With rev-vdW-DF2, we obtain for the N2O adsorbate on the Mo(110) slab with a pre-existing adlayer of 2.3 Cp rings/nm² (A = 1.75 nm²) (remark: an adsorbed state may be short-lived; it may split as it lands) a net Bader charge of the adsorbate of -1.69 e, a ΔWF on adsorption of 0.32 eV and an ω_max of the adsorbate (harmonic) of 980 1/cm.